formula; method; remark; energy difference ΔE relative to the diamond-type (A4) structure [meV/atom]
hexagonal diamond elemental silicon; WC; doubtful: it includes the strain energy of another functional's geometry; 9.95